Computed values

* Σ3 (112) symmetric tilt grain boundary about the [1-10] axis in CsCl-type NiAl, with Sn substituting for Ni, boundary loaded with 1.24 solute atoms per nm²: PBEsol (remark: not checked against measurements) E_seg at the most stable site vs. the same site type in bulk NiAl (negative if bound) -0.73 eV